At the r²SCAN+rVV10 level, the reaction Si-H* + HfI4 → Si-HfI3* + HI (ligand exchange on a hydrogen-ended surface) on Si(100) (2×1) surface with two H per dimer, one on each dimer atom (1.18 nm² cell) (remark: not checked against measurements) shows a pre-reaction adsorption energy, negative when bound of -0.46 eV, an E(separated products) − E(separated reactants) of 1.28 eV, a reaction energy ΔE, separated reactants → adsorbed products (before desorption) of 0.94 eV and a desorption energy of the gaseous product of 0.34 eV.